Computed values

orthorhombic lead carbodiimide(001) [Pnma] by r²SCAN+rVV10 → semilocal electron affinity 2.72 eV, semilocal ionisation energy 4.69 eV
orthorhombic KYHgSe3(010) [Cmcm] by r²SCAN+rVV10 → semilocal electron affinity 1.73 eV, semilocal ionisation energy 3.43 eV
tetragonal Cu2InAlSe4(101) [I-4] by r²SCAN+rVV10 → semilocal electron affinity 4.53 eV, semilocal ionisation energy 5.24 eV
hexagonal WSi2 [P6222], (0001) surface by r²SCAN+rVV10 (remark: about 0.6 eV more on a face of like energy) → semilocal electron affinity 3.82 eV, semilocal ionisation energy 3.94 eV
monoclinic Ba3SrMg2Si4O14(001) [Cm] by r²SCAN+rVV10 → semilocal electron affinity -1.81 eV, semilocal ionisation energy 3.37 eV
cubic RaSr3Ti4O12(211) [Im-3m] by r²SCAN+rVV10 (remark: from the mean of two faces 0.5 eV apart; about 1.7 eV less on a face of like energy) → semilocal electron affinity 4.07 eV, semilocal ionisation energy 6.31 eV
In3AlO6 [R-3], (21-34) surface by r²SCAN+rVV10 → semilocal electron affinity 4.04 eV, semilocal ionisation energy 6.41 eV
rhombohedral Rb2GeTeO6(0001) [R3] by r²SCAN+rVV10 → semilocal electron affinity -0.16 eV, semilocal ionisation energy 3.37 eV